Computed values

According to PBEsol, F solute at the Σ5(310)[001] STGB in fcc Cu (solute concentration at the boundary of 1 atom/0.81 nm²) (remark: the same calculation in r2SCAN missed its lab check) has a segregation energy from a substitutional site in bulk Cu (negative if bound) (most stable site) of -1.02 eV.